DFT results

* MoReS2Te2 (Imm2), Bi substituting for Te (next to 1 Mo and 2 Re), 1 in 8: r²SCAN near-Fermi-level density of states (DOS, window half-width ≈ 0.4 eV) 0.362 states/eV per atom
* Ba2TiTaO6 (P4/mmm), Ta_i^{0}, 30 atoms/cell: GGA-PBEsol near-Fermi-level density of states (DOS, window half-width ≈ 0.4 eV) 0.234 states/eV per atom
* Ta2WMo2 (Fmmm), (010) surface, 6.8 Å film: GGA-PBEsol near-Fermi-level density of states (DOS, window half-width ≈ 0.2 eV) 0.989 states/eV per atom
* In3PAsSb (Imm2), (100) surface, 8.9 Å film: GGA-PBE electron affinity (EA) 4.12 eV